DFT results

Compound	Space group	Theory	Energy of mixing from Sc2O3 and Ga2O3 in the R-3c structure [meV/atom]
Sc3GaO6	R3	MACE-MPA-0 (machine-learned potential)	20.55